Calculated properties

Ta_Zr in zirconium tungsten oxide ZrWO₄ in I4₁/amd (substitution level 1/4) was studied in r2SCAN, where its density of states within about 0.4 eV of the Fermi level equals 0.788 states/eV per atom. V_Sr⁰ (9-fold site) in intermetallic Sr₅Au₂Ga in Fmmm (periodic cell with 32 atoms) was studied in HISS, where its density of states within about 0.4 eV of the Fermi level equals 0.565 states/eV per atom. V_Si⁰ in calcium platinum silicide CaPt₃Si in I4mm (periodic cell with 25 atoms) was studied in HSE06, where its density of states within about 0.4 eV of the Fermi level equals 0.239 states/eV per atom. Within HISS, a (100) film of barium cobalt silicide BaCoSi₂ (thickness: approx. 10 Å, indexing: ordered cell, substitution: Ca for outermost Ba) is found to have a work function of 3.70 eV. Within HSE06, the indium gallium aluminum phosphide In₃GaAl₂P₆ in C222 is found to have a volume of 22.9 Å³ per atom. Within BEEF-vdW, the (010) surface of Ca2NiCuSn4 in Amm2 (8.7 Å film) is found to have a work function of 3.88 eV. Within PET-OMat-S (machine-learned potential), Pdᵢ⁰ in zirconium platinum palladium silicide Zr₂Pt₃PdSi₄ in P4̄m2 (40-atom supercell, referenced to the pure elements) is found to have a formation energy of 1.86 eV. Mg_Ge⁰ (site 1 of 3) in strontium magnesium palladium germanide Sr₂MgPd₃Ge₄ in P4̄m2 (periodic cell with 30 atoms) was studied in BEEF-vdW, where its density of states within about 0.4 eV of the Fermi level equals 0.477 states/eV per atom. S_O (site 2 of 3) in high-temperature barium metasilicate (substitution level 1/24) was studied in HSE06, where its lattice constant a equals 4.633 Å, its lattice constant b equals 5.746 Å, its lattice constant c equals 12.66 Å, its mean distance from the doped site to its nearest neighbour equals 2.067 Å and its change in volume per atom equals 4.169 %. intermetallic LaScAl₂ in Fm3̄m was studied in r2SCAN, where its density of states within about 0.4 eV of the Fermi level equals 0.450 states/eV per atom. A sheet of ordered HfS₁.₅Se₀.₅ in Pm (2L) was studied in HSE06+D3, where its calculated smallest direct gap equals 1.714 eV. A (001)-oriented surface of scandium iridium oxide Sc₂IrO₆ in P4₂/mnm (14.0-Å-thick slab) was studied in HSE06 (remark: doubtful: it includes the strain energy of another functional's geometry), where its surface energy equals 1.67 J/m². Within HSE06, a (110)-oriented intermetallic HfRhCuZn surface in F4̄3m (4.4-Å-thick slab) is found to have a work function of 3.88 eV. Within r²SCAN+D3(BJ), Si substituting for Ge in Sr3GeO in Imma (1 in 8) is found to have a substitution energy of 0.56 eV. As_Ge (site 4 of 5) in C1 Ge5 in P3̄m1 (substitution level 1/40) was studied in BEEF-vdW, where its calculated gap between filled and empty levels equals 0.000 eV. Within LDA, a (101)-oriented surface of titanium telluride Ti₅Te₄ in I4/m (3.4-Å-thick slab) is found to have a work function of 4.47 eV. intermetallic Hf₃PdNi₂Al₃ in P6̄2m was studied in PET-OMat-S (machine-learned potential), where its shear modulus (Hill average) equals 51.53 GPa, its Young's modulus (Hill average) equals 137.4 GPa, its elastic constant C11 equals 209.2 GPa, its elastic constant C12 equals 81.97 GPa, its elastic constant C13 equals 127.7 GPa and its elastic constant C33 equals 148.1 GPa. Within SCAN, V_Pb⁰ (next to 3 Se and 3 Te) in ordered PbS₀.₂₅Se₀.₂₅Te₀.₅ in R3̄m (32-atom supercell, referenced to the pure elements) (remark: doubtful: it includes the strain energy of another functional's geometry) is found to have a formation energy of 2.34 eV. a (100)-oriented intermetallic WNi₃ surface in I4/mmm (3.5-Å-thick slab) was studied in optB86b-vdW, where its calculated band gap equals 0.00 eV. Oᵢ⁰ in lanthanum zinc fluoride LaZnF₅ in C2/c (28-atom supercell, referenced to the pure elements) was studied in vdW-DF-cx (remark: doubtful: it includes the strain energy of another functional's geometry), where its formation energy equals 1.96 eV. Within r2SCAN, a (110)-oriented intermetallic La₂PdGa surface in P4/mmm (10.3-Å-thick slab) is found to have a surface energy of 0.80 J/m². A sheet of yttrium gallium iodide YGaI₄ in C2/m (3L) was studied in LDA, where its cleavage energy equals 0.18 J/m². Within PET-OMat-S (machine-learned potential), Hg_In (site 2 of 2) in thallium indium iodide TlIn₄I₅ in C2/m (substitution level 1/12) is found to have a substitution energy of 0.67 eV. Within HSE06, a (100)-oriented surface of barium cadmium antimonide Ba₂CdSb₂ in Cmc2₁ (7.3-Å-thick slab) is found to have a calculated smallest direct gap of 0.957 eV.